According to DFT (r2SCAN), hexagonal ordered BaZnSi0.5Sn0.5 (P-6m2) has a lowest zone-centre optic mode frequency (negative when imaginary) of 61.72 cm-1.
At the r2SCAN+rVV10 level, trigonal Pt1 Se6 Sn2 (P-31m) ((0001) biaxial strain, ε_∥ = +1.5%, ε_⊥ = 0) shows an average nearest-neighbour interatomic distance of 2.570 Å, a smallest first-neighbour distance of platinum of 2.525 Å and a longest Pt–neighbour distance in the first coordination sphere of 2.525 Å.
At the DFT-PBEsol level, In5NAs4 (Imm2) shows a heat of formation of -0.07 eV per atom.
According to DFT (LDA), orthorhombic ordered RaCu2As0.5P1.5 (Amm2) has an electronic density of states near the Fermi level (within about 0.2 eV) of 0.499 states/eV per atom.
According to DFT (LDA), ilmenite-type NaMnCl3 ((11-20) in-plane biaxial strain of -3%) has a magnetic moment of 1.00 μB per atom.
At the HLE17 level, orthorhombic Al6 As5 P1 (C222) shows a conduction-band effective mass of 0.37 m0.
At the optB88-vdW level, monoclinic Pb5 Sr1 Te6 (C2/m) (at 1.5 gigapascals) shows a theoretical energy gap of 1.00 eV.
According to DFT-PBEsol, rhombohedral ordered Mg0.8Zn0.2S0.6Se0.4 (R3m) ((0001) in-plane biaxial strain of +0.5%) has a strain energy per atom of 0.369 meV per atom and an avg. in-plane stress (+ = tension) of 0.507 GPa.
According to DFT-PBEsol, orthorhombic Hf1 O3 Sr1 (Cmcm) ((001) in-plane biaxial strain of +3%) has a lowest zone-centre optic mode frequency (negative when imaginary) of 24.19 cm-1, a mean clamped-ion dielectric constant of 4.404 and a directionally averaged long-wavelength refractive index of 2.099.
According to HISS, orthorhombic ordered In0.25Al0.75Sb0.5As0.5 (Amm2) has a theoretical lowest direct bandgap of 1.238 eV and an orientationally averaged effective hole mass (harmonic average) of 0.199 m0.
According to hybrid DFT (HSE06), cubic Ca1 Sn1 Zn2 (Fm-3m) has an electronic density of states near the Fermi level (within about 0.2 eV) of 0.206 states/eV per atom, a Voigt–Reuss–Hill shear modulus of 5.02 GPa, a VRH-averaged elastic modulus E of 14.50 GPa, a C11 of 56.99 GPa, a C12 of 38.24 GPa and a C13 of 34.21 GPa.
At the B3PW91 level, CuCrO2 (Cmcm) (+3% uniaxial strain along [100]) shows a magnetic moment of 0.00 μB per atom.
According to MACE-MPA-0 (machine-learned potential), MgRh5 (P-62m) has a lowest zone-centre optic mode frequency (negative when imaginary) of 108.4 cm-1.
At the r2SCAN+D3(BJ)-ATM level, trigonal ordered Ba0.5Sr0.5SeO4 (P-3m1) shows a highest zone-center phonon frequency of the computed cell of 922.4 cm-1.
According to DFT (r2SCAN), cubic Li1 Pt1 Tl1 Zr1 (F-43m) has a lattice thermal conductivity (κ_xx + κ_yy + κ_zz)/3 at 300 K of 5.031 W/(m·K) and an average lattice thermal conductivity of the isotopically pure crystal at 300 K of 5.093 W/(m·K).
According to vdW-DF3-opt2, Li2NaAuO (P4/mmm) (remark: doubtful; without LO-TO splitting) has a highest optical phonon frequency at Γ of 449 cm-1.
According to hybrid DFT (HSE06), cubic Ge1 Li1 Ru1 Ta1 (F-43m) (in the LiTaRuSi lattice) has a theoretical lowest direct bandgap of 2.283 eV.
At the DFT (r2SCAN) level, tetragonal Mg1 Ru2 Sc3 (P4/mmm) shows a V/N of 18.9 Å^3/atom.
According to optB88-vdW, Hf2TaNi (P4/mmm) has an electronic density of states near the Fermi level (within about 0.2 eV) of 0.752 states/eV per atom and a ⟨v_F⟩ of 3.169 10⁵ m/s.
According to hybrid DFT (HSE06), orthorhombic Mg2 Pd1 Pt1 Si4 Sr2 (C222) ((100) in-plane biaxial strain of +2.25%) has a V/N of 20.1 Å^3/atom.
At the DFT (r2SCAN) level, rhombohedral ordered SnS0.4Se0.4Te0.2 (R3m) ((10-10) in-plane biaxial strain of +2.4%) shows an avg. in-plane stress (+ = tension) of 1.058 GPa.
At the PET-OMAD-S (machine-learned potential) level, tetragonal Cd1 Rh5 (P4/mmm) shows a lowest zone-centre optic mode frequency (negative when imaginary) of 84.60 cm-1.
At the DFT-PBEsol level, tetragonal Cl2 Fe2 O1 S2 Sr2 (I4/mmm) shows a theoretical energy gap of 0.00 eV.
At the DFT-PBEsol level, rhombohedral Au3 In1 Sc4 (R-3m) ((10-10) in-plane biaxial strain of -1%) (remark: without LO-TO splitting) shows a highest optical phonon frequency at Γ of 224 cm-1.
According to r2SCAN+SOC, tetragonal Ag1 Hf1 Ti1 (P4/nmm) has a V/N of 18.7 Å^3/atom.
According to GFN1-xTB (tight binding), Sn3Si7 (Imm2) has a V/N of 24.9 Å^3/atom.
At the DFT-PBEsol level, monoclinic ordered Mg0.5Cd0.25Zn0.25Se (Cm) ((001) in-plane biaxial strain of +1.6%) shows a strain energy per atom of 2.635 meV per atom and an avg. in-plane stress (+ = tension) of 1.018 GPa.
At the DFT (LDA) level, rhombohedral C2 Ta1 Y1 (R-3m) shows an electronic density of states near the Fermi level (within about 0.2 eV) of 0.171 states/eV per atom and a ⟨v_F⟩ of 5.094 10⁵ m/s.
At the optB88-vdW level, rhombohedral Pb1 Se2 Sr1 (R-3m) (in the CaPbSe2 lattice) shows a theoretical lowest direct bandgap of 1.656 eV.
According to DFT-PBEsol, monoclinic Bi1 O5 V1 (C2/c) has a V/N of 15.9 Å^3/atom.
At the DFT-PBEsol level, zinc blende AlP ((110) in-plane biaxial strain of +1%) shows a strain energy per atom of 2.200 meV per atom and an avg. in-plane stress (+ = tension) of 1.728 GPa.
According to sX-LDA, cubic In1 Ir3 (Pm-3m) (in the Pt3In lattice) has an electronic density of states near the Fermi level (within about 0.2 eV) of 0.655 states/eV per atom.